U2H2BrCl3 in P3m1 was studied in r2SCAN+rVV10, where its net magnetic moment equals 0.00 μB per atom.

La2V3Si4 in P21/c was studied in r²SCAN, where its net magnetic moment equals 0.00 μB per atom.

Y5Cu3 in P-1 was studied in r²SCAN, where its net magnetic moment equals 0.06 μB per atom.

Experimentally, Fe0.6Rh0.4 (alloy) has a saturation moment per atom of 2.26 μB (0 K). Within r²SCAN, Fe3Rh2 in I4/mmm is found to have a net magnetic moment of 2.28 μB per atom.

Within r²SCAN, Co3SnTe5 in P2/m is found to have a net magnetic moment of 0.14 μB per atom.

Within r²SCAN, Zr4AuC2S in P-6m2 is found to have a net magnetic moment of 0.10 μB per atom.

C2H12CuN8O8 in C2/c was studied in r2SCAN+rVV10, where its net magnetic moment equals 0.03 μB per atom.

Within r²SCAN, Ti3Ta in Imm2 is found to have a net magnetic moment of 0.00 μB per atom.

MnPd4Cu3 in P4/mmm was studied in r²SCAN, where its net magnetic moment equals 0.00 μB per atom.

CuCr4GeS8 in F-43m was studied in r²SCAN, where its net magnetic moment equals 0.80 μB per atom.

Within r2SCAN+U, LiNiAlF6 in P42nm is found to have a net magnetic moment of 0.00 μB per atom.

Within r²SCAN, Ce2PuHf3N6 in C2/m is found to have a net magnetic moment of 0.00 μB per atom.

Within r2SCAN+U+rVV10, MnI2·2H2O in C2/m is found to have a net magnetic moment of 0.00 μB per atom.

Within r²SCAN, AgCuF3 in Imma is found to have a net magnetic moment of 0.20 μB per atom.

Within r²SCAN, MnPd2Zn in I4/mmm is found to have a net magnetic moment of 0.00 μB per atom.

CeHg2 in P6/mmm was studied in r²SCAN, where its net magnetic moment equals 0.48 μB per atom.

Within r2SCAN+U, BaPuO2 in R-3m is found to have a net magnetic moment of 0.00 μB per atom.

InGa2CrSe6 in C2/c was studied in r²SCAN, where its net magnetic moment equals 0.00 μB per atom.

CsCeP2S6 in P21/c was studied in r2SCAN+rVV10, where its net magnetic moment equals 0.05 μB per atom.

Within r²SCAN, VCrFe2 in Cmm2 is found to have a net magnetic moment of 0.00 μB per atom.

V6RuIr5 in Cmmm was studied in r²SCAN, where its net magnetic moment equals 0.00 μB per atom.

FeCoRh4 in P4/mmm was studied in r²SCAN, where its net magnetic moment equals 0.00 μB per atom.

Ce2PdIn8 in P4/mmm was studied in r²SCAN, where its net magnetic moment equals 0.00 μB per atom.

Fe5Sn in P-3m1 was studied in r²SCAN, where its net magnetic moment equals 2.18 μB per atom.

Within r²SCAN, NaCeSiS4 in P21/m is found to have a net magnetic moment of 0.00 μB per atom.

Ti6IrHg in Pm-3 was studied in r²SCAN, where its net magnetic moment equals 0.00 μB per atom.

K3Na3VCl8 in R-3m was studied in r2SCAN+U+rVV10, where its net magnetic moment equals 0.20 μB per atom.

Within r2SCAN+U, Li6NiO4 in Pmmn is found to have a net magnetic moment of 0.00 μB per atom.

Within r²SCAN, MnRhPdZn in F-43m is found to have a net magnetic moment of 0.00 μB per atom.

HfNi12Al3 in P4/mmm was studied in r²SCAN, where its net magnetic moment equals 0.15 μB per atom.

Within r2SCAN+U, GdFePoO6 in P-31c is found to have a net magnetic moment of 1.33 μB per atom.

Within r2SCAN+U, RbV(SO4)2 in P-3 is found to have a net magnetic moment of 0.17 μB per atom.